Computed values

[RPBE//r2SCAN+rVV10] initially unpassivated aluminum (110) surface with oxygen adsorbed to an areal density of 2.2 atoms/nm², reaction H2O(g) → O(surface) + H2(g), 0.90 nm² surface cell (remark: r2SCAN+rVV10 missed its lab check): mean ΔE_rxn from zero up to this coverage = -1.31 eV
[r2SCAN+rVV10] amorphous HfO2 with a starting OH coverage of 6.7 nm⁻² and an adsorbed HF loading of 3.3 nm⁻², reaction HF(g) → HF(surface, split or whole), 1.20 nm² surface cell (remark: not checked against measurements; a rebuilt layer, which a real surface needn't reach; one patch of a glass that a learned potential made): mean ΔE_rxn from zero up to this coverage = -1.55 eV, average reaction energy from 1.7 per nm² to this coverage = -1.43 eV